{"formula": "orthorhombic SnWO5", "sg": "Pmc2_1, #26", "case": "+2% uniaxial strain along [001]", "xc": "r²SCAN", "mean electron mass [m_e]": 1.48}
{"formula": "cubic Li3Bi", "sg": "Fm-3m", "case": "+2.4% biaxial strain in the (001) plane", "xc": "GGA-PBE", "remark": "doubtful: the gap is so narrow that the bands may be inverted", "mean electron mass [m_e]": 0.36}
{"formula": "orthorhombic CsAuSe", "sg": "Cmcm, #63", "case": "+2.25% biaxial strain in the (001) plane, other dimensions held", "xc": "r²SCAN", "mean electron mass [m_e]": 0.39}
{"formula": "hexagonal Hf2N2S", "sg": "P6_3/mmc, #194", "case": "-4.5% biaxial strain in the (0001) plane", "xc": "r²SCAN+rVV10", "mean electron mass [m_e]": 0.38}
{"formula": "orthorhombic titanium orthosilicate", "sg": "Cmmm, #65", "xc": "PW91", "mean electron mass [m_e]": 0.84}
{"formula": "monoclinic LaY5Al2O12", "sg": "Cm, #8", "xc": "GGA-PBEsol", "mean electron mass [m_e]": 0.50}
{"formula": "In3GaTeSe3", "sg": "P3m1", "xc": "PBE+D3(BJ)", "mean electron mass [m_e]": 0.07}
{"formula": "ordered W0.5Mo0.5Te2", "case": "sheet", "xc": "GGA-PBE", "mean electron mass [m_e]": 0.43}
{"formula": "tetragonal lead zirconate titanate 50/50", "sg": "P4mm, #99", "case": "-1% uniaxial strain along [100]", "xc": "GGA-PBE", "mean electron mass [m_e]": 0.93}
{"formula": "orthorhombic magnesium metastannate", "sg": "Pnma, #62", "xc": "PBE+D3", "mean electron mass [m_e]": 0.26}
{"formula": "PbZnS2", "sg": "P-6m2", "xc": "GGA-PBEsol", "remark": "doubtful", "mean electron mass [m_e]": 0.23}
{"formula": "TiWO5", "sg": "I4mm", "case": "on the lattice of SnWO5", "xc": "GGA-PBE", "remark": "doubtful", "mean electron mass [m_e]": 0.41}